DFT results

Task: estimate the DFT-r2SCAN result for Co2Ni3Cu (No. 164).
Answer: Ni-site Vzz 2.07 ×10²¹ V/m², electric field gradient asymmetry η at the nickel nucleus 0.35, abs(CQ) for Ni 8.10 MHz, maximum nickel nuclear quadrupole resonance (NQR) frequency 4.13 MHz, Cu-site Vzz 1.58 ×10²¹ V/m² and electric field gradient asymmetry η at the copper nucleus 0.00

Q: What does DFT-r2SCAN give for Hf4AlC2O (No. 187)?
A: The Al-site Vzz is -4.79 ×10²¹ V/m², the electric field gradient asymmetry η at the aluminum nucleus is 0.00, the abs(CQ) for Al is 17.0 MHz, the maximum aluminum nuclear quadrupole resonance (NQR) frequency is 5.09 MHz, the C-site Vzz is 0.45 ×10²¹ V/m² and the electric field gradient asymmetry η at the carbon nucleus is 0.00.

Q: What does DFT-r2SCAN give for Ba2Ag4AuGa3 (P-4m2)?
A: The Ba-site Vzz is 2.03 ×10²¹ V/m², the electric field gradient asymmetry η at the barium nucleus is 0.28, the abs(CQ) for Ba is 11.6 MHz and the maximum barium nuclear quadrupole resonance (NQR) frequency is 5.87 MHz.

Q: What does r²SCAN+rVV10 give for C12H19NNiSi (No. 2)?
A: The N-site Vzz is 2.89 ×10²¹ V/m², the electric field gradient asymmetry η at the nitrogen nucleus is 0.48, the abs(CQ) for N is 1.43 MHz, the maximum nitrogen nuclear quadrupole resonance (NQR) frequency is 1.24 MHz, the Ni-site Vzz is -9.57 ×10²¹ V/m² and the electric field gradient asymmetry η at the nickel nucleus is 0.25.